Computed values

According to r2SCAN with the RPA's correction, a neutral Ti vacancy in Ti3Si2 [P4/mbm] has a formation energy of a neutral vacancy of the least electronegative element, including the random phase approximation correction of 3.49 eV.